Simulation summary

GGA-PBEsol gives MgHgZn3S5 (space group R3m) a volume of 21 Å³/atom.
r²SCAN predicts that Ga5AlP4As2 (space group P3m1) has a theoretical band gap of 0.7 eV.
r²SCAN+rVV10 predicts that hafnium monosulfide (space group F-43m) has a formation energy of -1.0 eV/atom.
r²SCAN predicts that TaNbWMo (space group F-43m) has a bulk modulus of 242 GPa.
HSE gives strontium dichloride (space group P4_2/mnm) (at the lattice parameters of CaCl2) a mean distance to the nearest neighbour of 2.738 Å and a mean distance from the Sr site to its 6 nearest neighbours of 2.759 Å.
r²SCAN predicts that SrZrSi2O7 (space group C2) ((001) biaxial strain, ε = +1%) (remark: without LO-TO splitting) has a highest zone-center phonon of 974 cm-1.
HSE predicts that ZrSc2Pt3Pd3In3 (space group Imm2) ((100) biaxial strain, ε = -2%) has a volume of 17 Å³/atom.
MS2 predicts that Cu2CdSiS2TeSe (space group P1) has a theoretical band gap of 0.9 eV.
GGA-PBEsol predicts that Cd3Zn3Se2Te4 (space group Cm) has a theoretical smallest direct gap of 0.290 eV.
r²SCAN gives Cd2HgZn3S6 (space group P3m1) ((10-10) biaxial strain, ε = +1%) a theoretical band gap of 1.2 eV.
r²SCAN predicts that SrCu3Ag2 (space group P6/mmm) has a resistivity at 300 K of 10 μΩ cm.
GGA-PBEsol gives Sr2Ni2InSn5 (space group Amm2) (remark: doubtful) an energy of mixing from SrNiSn3 and SrNiIn3 in the I4mm structure of -12.49 meV/atom.
GGA-PBEsol predicts that B11 TiAu (space group P4/nmm) has a formation energy of -0.5 eV/atom.
mTASK gives CuGeNO (space group Pmmn) an electron effective mass of 0.31 m_e.
r²SCAN-L gives LiAlC2O6 (space group R-3) an electron effective mass of 1.20 m_e.
mBEEF gives HfZrAg (space group P4/nmm) a density of states within about 0.2 eV of the Fermi level of 0.868 states/eV per atom.